Computed values

[HSE06] Al2Ga2N3P (Cmm2), neutral aluminum-on-gallium antisite defect, 32 atoms/cell: computed widest band gap in the vicinity of the Fermi level = 0.805 eV, computed gap between the highest occupied and lowest unoccupied levels = 0.805 eV